Task: estimate the r2SCAN-L result for oxygen-site arsenic (site 3 of 3) in ZrSi₂O₆ (No. 15) (on 1 of 24 sublattice sites).
Answer: computed ε(lowest unoccupied) − ε(highest occupied) 1.446 eV

Q: What does r2SCAN+rVV10 give for gold-site silver in BiAuLa (No. 194) (on 1 of 12 sublattice sites)?
A: The computed ε(lowest unoccupied) − ε(highest occupied) is 0.000 eV.